DFT results

At the DFT-r2SCAN level, Si2TeSe in #166 shows a magnetization M of 0.00 μB/atom.
According to DFT-r2SCAN, D019 Fe3Ga in #194 has a magnetization M of 1.84 μB/atom.
According to r²SCAN+U, α-Mg2V2O7 has a magnetization M of 0.00 μB/atom.
At the DFT-r2SCAN level, double perovskite Sr2NdTaO6 (remark: 4f moments left out) shows a magnetization M of 0.00 μB/atom.
At the r²SCAN+rVV10 level, gamma-LiBO2 shows a magnetization M of 0.00 μB/atom.
At the DFT-r2SCAN level, Mo2B3 in #63 shows a magnetization M of 0.00 μB/atom.
At the DFT-r2SCAN level, KSbO3 in R-3 shows a magnetization M of 0.00 μB/atom.
According to DFT-r2SCAN, SrAu4Zn6 in #187 has a magnetization M of 0.00 μB/atom.
At the DFT-r2SCAN level, Ag2HgSnTeS3 in P1 shows a magnetization M of 0.00 μB/atom.
According to r²SCAN+U, TiV2O7 in #205 has a magnetization M of 0.00 μB/atom.
At the DFT-r2SCAN level, Nd3AlGe3 in Imm2 (remark: 4f moments left out) shows a magnetization M of 0.00 μB/atom.
At the DFT-r2SCAN level, LuMn3B2 in P6/mmm shows a magnetization M of 1.11 μB/atom.
According to DFT-r2SCAN, Li2Cu3 in P-1 has a magnetization M of 0.00 μB/atom.
According to r²SCAN+rVV10, Ba2SnSe2S2 in #40 has a magnetization M of 0.00 μB/atom.
At the DFT-r2SCAN level, La3InTe6 in #58 shows a magnetization M of 0.00 μB/atom.
According to DFT-HSE06, Sr3Ta2O8 in #15 has a magnetization M of 0.00 μB/atom.
According to DFT-r2SCAN, Ti4ZnO2 in #63 (remark: the magnetic order is undecided) has a magnetization M of 0.00 μB/atom.
At the DFT-r2SCAN level, Ca2CuAlSe4 in #121 shows a magnetization M of 0.00 μB/atom.
According to DFT-r2SCAN, Tb2Fe17C2 in C2/m (remark: 4f moments left out) has a magnetization M of 1.99 μB/atom.
According to DFT-r2SCAN, β-SrSi2 in I41/amd has a magnetization M of 0.00 μB/atom.
At the DFT-HSE06 level, NaBC in #194 shows a magnetization M of 0.00 μB/atom.
At the DFT-r2SCAN level, Zn2Ga2O5 in #160 shows a magnetization M of 0.00 μB/atom.
According to DFT-r2SCAN, Sr2CoNiGe2N in #8 has a magnetization M of 0.00 μB/atom.
According to r²SCANh, Bi4GeSe7 in #164 has a magnetization M of 0.00 μB/atom.
According to r²SCAN+rVV10, pyrite-type ZnSe2 in Pa-3 has a magnetization M of 0.00 μB/atom.
At the DFT-r2SCAN level, RuBe4 in #87 shows a magnetization M of 0.00 μB/atom.
According to r²SCAN+rVV10, Mg3In2S6 in #146 has a magnetization M of 0.00 μB/atom.
At the DFT-HSE06 level, Cd3BeS4 in #31 shows a magnetization M of 0.00 μB/atom.
According to DFT-HSE06, Ba2GeP2 in P21/c has a magnetization M of 0.00 μB/atom.
According to r²SCAN+rVV10, KCuTe in P63/mmc has a magnetization M of 0.00 μB/atom.
According to r²SCAN+rVV10, Tl3Sn2Bi4 in #66 has a magnetization M of 0.00 μB/atom.
At the r²SCAN+U level, Ba2MnV2O8(OH) in P21/m (remark: the magnetic order is undecided) shows a magnetization M of 0.27 μB/atom.